First-principles data

compound, space group, system, method, result
WNiP (tungsten nickel phosphide), No. 189, -2.4% [0001] uniaxial strain, r2SCAN, lattice constant a 5.839 Å; cell parameter along the c axis 3.679 Å; theoretical density 12.54 g cm⁻³; nearest-neighbor distance averaged over all atoms 2.301 Å; shortest W–X distance (X in the first shell) 2.413 Å; longest center-to-vertex distance in the W coordination polyhedron 3.048 Å
Co-Ni-Cu compound CoNiCu3, No. 44, pressurized to 10 GPa, PBEsol, lattice constant a 2.420 Å; unit-cell parameter b 3.543 Å; cell parameter along the c axis 12.18 Å; theoretical density 9.803 g cm⁻³; nearest-neighbor distance averaged over all atoms 2.408 Å; shortest Co–X distance (X in the first shell) 2.391 Å
Y7In2Se3 (yttrium indium selenide), No. 12, +1.5% isotropic strain within the (001) plane, r2SCAN, lattice constant a 6.765 Å; unit-cell parameter b 11.71 Å; cell parameter along the c axis 8.687 Å; theoretical density 5.443 g cm⁻³; nearest-neighbor distance averaged over all atoms 2.930 Å; shortest Se–X distance (X in the first shell) 2.809 Å
Cd4Zn3S6Se, No. 160, -, HSE06, lattice constant a 4.034 Å; cell parameter along the c axis 70.13 Å; theoretical density 4.622 g cm⁻³; nearest-neighbor distance averaged over all atoms 2.446 Å
Sn2Si11C, No. 44, -, r2SCAN, lattice constant a 3.810 Å; unit-cell parameter b 3.857 Å; cell parameter along the c axis 38.58 Å; theoretical density 3.270 g cm⁻³; nearest-neighbor distance averaged over all atoms 2.322 Å
Ba3Mg6Pt3Ag2Au, No. 42, -3% isotropic strain within the (010) plane, r2SCAN, lattice constant a 6.094 Å; unit-cell parameter b 19.51 Å; cell parameter along the c axis 11.93 Å; theoretical density 7.288 g cm⁻³; nearest-neighbor distance averaged over all atoms 2.825 Å; shortest Au–X distance (X in the first shell) 2.770 Å
Zr2MnCu, Immm, +3% biaxial strain in the (001) plane, r2SCAN, lattice constant a 6.591 Å; unit-cell parameter b 6.640 Å; cell parameter along the c axis 12.54 Å; theoretical density 7.283 g cm⁻³; nearest-neighbor distance averaged over all atoms 2.792 Å; shortest Cu–X distance (X in the first shell) 2.802 Å
Ag2HgSnSTe3, No. 8, +1.6% isotropic strain within the (010) plane, r2SCAN, lattice constant a 8.962 Å; unit-cell parameter b 8.874 Å; cell parameter along the c axis 7.800 Å; theoretical density 6.181 g cm⁻³; nearest-neighbor distance averaged over all atoms 2.645 Å; shortest S–X distance (X in the first shell) 2.442 Å
Ni-Zn-Ga compound Ni9ZnGa2, No. 123, -, PBEsol, lattice constant a 3.528 Å; cell parameter along the c axis 10.57 Å; theoretical density 9.248 g cm⁻³; nearest-neighbor distance averaged over all atoms 2.490 Å
CaPb2Hf3O9 (calcium lead hafnium oxide), No. 65, pressurized to 1.5 GPa, r2SCAN, lattice constant a 5.797 Å; unit-cell parameter b 17.35 Å; cell parameter along the c axis 4.082 Å; theoretical density 9.175 g cm⁻³; nearest-neighbor distance averaged over all atoms 2.178 Å; shortest Hf–X distance (X in the first shell) 2.034 Å
ordered In0.75Ga0.25Te0.25S0.75, No. 6, -0.5% isotropic strain within the (001) plane, r2SCAN, lattice constant a 4.858 Å; unit-cell parameter b 3.982 Å; cell parameter along the c axis 10.71 Å; theoretical density 5.115 g cm⁻³; nearest-neighbor distance averaged over all atoms 2.515 Å; shortest Ga–X distance (X in the first shell) 2.328 Å
BaSrIn4O8, Pm, at 8 GPa, r2SCAN, lattice constant a 6.235 Å; unit-cell parameter b 4.234 Å; cell parameter along the c axis 7.795 Å; theoretical density 6.684 g cm⁻³; nearest-neighbor distance averaged over all atoms 2.192 Å; shortest O–X distance (X in the first shell) 2.126 Å
Sc-Au-Cu-Ga compound Sc4AuCu2Ga, No. 166, -, r2SCAN, lattice constant a 4.671 Å; cell parameter along the c axis 22.94 Å; theoretical density 6.594 g cm⁻³; nearest-neighbor distance averaged over all atoms 2.824 Å
Pb3Hg2S5 (lead mercury sulfide), No. 139, -, HSE06, lattice constant a 4.195 Å; cell parameter along the c axis 27.96 Å; theoretical density 7.985 g cm⁻³; nearest-neighbor distance averaged over all atoms 2.680 Å
TaNb3Ni8Cu4, Fmm2, at 5 GPa, r2SCAN, lattice constant a 8.540 Å; unit-cell parameter b 10.34 Å; cell parameter along the c axis 8.777 Å; theoretical density 10.14 g cm⁻³; nearest-neighbor distance averaged over all atoms 2.479 Å; shortest Ni–X distance (X in the first shell) 2.462 Å
BaYLiTe3, P21/m, -, HSE06, lattice constant a 9.357 Å; unit-cell parameter b 4.515 Å; cell parameter along the c axis 9.923 Å; theoretical density 5.053 g cm⁻³; nearest-neighbor distance averaged over all atoms 2.983 Å; lattice angle β of the conventional cell 105.1 deg